Computed values

AM05 predicts that Fe5Al2Si in Fmmm has a magnetic moment per atom of 0.00 μB/atom. PBEsol predicts that Al3B2As4Sb in Cm has an E_form of -0.08 eV per atom.